First-principles data

With RPBE on r²SCAN geometries, we obtain for Ir diffusion by exchange with a vacancy in RhSi (space group Pnma) (Rh-substitutional, in a pair with V_Rh, axes chosen so that c > a > b) (remark: not checked against measurements; activation energies built on it missed their lab check) a diffusion barrier along [100] of 2.75 eV, an upper estimate of the hopping barrier for two-dimensional migration within the (001) plane of 2.99 eV, an upper bound on the barrier to 3D long-range migration, E_m of 3.49 eV and a highest transition-state energy among the impurity hops, referenced to the ground-state impurity–vacancy complex of 2.75 eV. With RPBE on r²SCAN geometries, we obtain for Ga diffusion by exchange with a vacancy in NbSi2 (space group P6_222) (substitutional on the Si site, paired with V_Si) (remark: not checked against measurements; activation energies built on it missed their lab check) a migration barrier within the (001) plane of 0.74 eV, an upper bound on the barrier to 3D long-range migration, E_m of 0.81 eV and a highest transition-state energy among the impurity hops, referenced to the ground-state impurity–vacancy complex of 0.58 eV. Calculations on Cu diffusion by exchange with a vacancy in TiSi (space group Pnma) (on the Ti site, paired with a V_Ti, axes b < c < a) with r2SCAN (remark: not checked against measurements; activation energies built on it missed their lab check) yield a diffusion barrier along [010] of 3.15 eV, an upper bound on the barrier to 3D long-range migration, E_m of 3.64 eV and a highest transition-state energy among the impurity hops, referenced to the ground-state impurity–vacancy complex of 1.11 eV. With r2SCAN, we obtain for Na diffusion by exchange with a vacancy in IrSi (space group Pnma) (Si-substitutional, in a pair with V_Si, axes chosen so that c > a > b) (remark: not checked against measurements; an upper bound; activation energies built on it missed their lab check) a diffusion barrier along [010] of 1.91 eV, an upper estimate of the hopping barrier for two-dimensional migration within the (001) plane of 2.27 eV, an upper bound on the barrier to 3D long-range migration, E_m of 2.56 eV and a highest transition-state energy among the impurity hops, referenced to the ground-state impurity–vacancy complex of 0.69 eV.